First-principles data

crystal  method  remark  ΔE_ads (negative for stable adsorption) [eV]  formation energy with HF(g), SiH4(g), HCl(g) and H2(g) as reference species [eV]
SiCl2F2 adsorbed on Si/Ti-terminated C54-TiSi2(131) (axes a < b < c)  RPBE//rev-vdW-DF2  the same calculation in rev-vdW-DF2 missed its lab check  0.02  -3.67